Calculated properties

BP (F-43m) with Ge on 6.25% of the B sites (2.7×10²¹ cm⁻³), periodic array of neutral dopants, at the undoped r2SCAN lattice, no spin-orbit coupling | TASK on r2SCAN geometries (remark: the same calculation in HSE06 missed its lab check; the Fermi level is uncertain) | Fermi energy EF above the valence-band maximum (VBM): 1.790 eV
AlP (F-43m) with S on 3.12% of the P sites (7.6×10²⁰ cm⁻³), periodic array of neutral dopants, at the undoped r2SCAN lattice, no spin-orbit coupling | LAK on r2SCAN geometries (remark: the same calculation in HSE06 missed its lab check) | Fermi energy EF above the valence-band maximum (VBM): 2.727 eV | electron conductivity effective mass: 0.452 m_e | unscreened free-carrier plasma energy: 1.52 eV
diamond (Fd-3m) with Sb on 0.781% of the C sites (1.4×10²¹ cm⁻³), periodic array of neutral dopants, at the undoped r2SCAN lattice, no spin-orbit coupling | HSE06 on r2SCAN geometries (remark: this method missed its lab check) | Fermi energy EF above the valence-band maximum (VBM): 5.321 eV
substitutionally Ga-doped MgZnO2 (Pmc21, 6.25% of Mg sites, 1.3×10²¹ cm⁻³), ordered alloy, periodic array of neutral dopants, at the undoped r2SCAN lattice, no spin-orbit coupling | LAK on r2SCAN geometries (remark: the same calculation in HSE06 missed its lab check) | Fermi energy EF above the valence-band maximum (VBM): 3.803 eV | blue shift of the absorption edge: 0.961 eV | electron conductivity effective mass: 0.509 m_e | unscreened free-carrier plasma energy: 1.89 eV
tellurium-doped AlSb (F-43m) with a dopant concentration of 2.7×10²⁰ atoms/cm³ (1.56% of the antimony replaced), periodic array of neutral dopants, at the undoped r2SCAN+rVV10 lattice, no spin-orbit coupling | TASK on r2SCAN geometries (remark: the same calculation in HSE06 missed its lab check) | Fermi energy EF above the valence-band maximum (VBM): 2.171 eV | electron conductivity effective mass: 0.383 m_e | unscreened free-carrier plasma energy: 0.982 eV
O-doped InN (P63mc, 6.25% of N sites substituted, 2.0×10²¹ cm⁻³), periodic array of neutral dopants, at the undoped r2SCAN lattice, no spin-orbit coupling | TASK on r2SCAN geometries (remark: the same calculation in HSE06 missed its lab check) | Fermi energy EF above the valence-band maximum (VBM): 2.406 eV | blue shift of the absorption edge: 2.095 eV | electron conductivity effective mass: 0.525 m_e | unscreened free-carrier plasma energy: 2.30 eV
Sb-substituted Si3Ge (P-4m2, 1.04% of Si atoms replaced, dopant density 3.8×10²⁰ cm⁻³), ordered alloy, periodic array of neutral dopants, site beside 2 Si and 2 Ge, at the undoped r2SCAN lattice, site symmetry mm2, no spin-orbit coupling | DFT-r2SCAN (remark: the same calculation in HSE06 missed its lab check; another form is close in energy, and other methods may prefer it; the sampled k-points may miss some valleys) | Fermi energy EF above the valence-band maximum (VBM): 0.836 eV | electron conductivity effective mass: 0.434 m_e | unscreened free-carrier plasma energy: 1.09 eV
Zn2SnO4 (P4122):W_Zn 6.25%, 1.5×10²¹ cm⁻³, periodic array of neutral dopants, site beside 6 O, at the undoped r2SCAN lattice, site symmetry 2, no spin-orbit coupling | LAK on r2SCAN geometries (remark: the same calculation in HSE06 missed its lab check) | Fermi energy EF above the valence-band maximum (VBM): 3.668 eV | blue shift of the absorption edge: 1.389 eV | electron conductivity effective mass: 0.482 m_e | unscreened free-carrier plasma energy: 2.10 eV
3C-SiC (F-43m) containing 1.5×10²¹ cm⁻³ of substitutional S_C (3.12% of the C sublattice), periodic array of neutral dopants, at the undoped r2SCAN lattice, no spin-orbit coupling | HSE06 on r2SCAN geometries (remark: this method missed its lab check; the Fermi level is uncertain) | Fermi energy EF above the valence-band maximum (VBM): 2.918 eV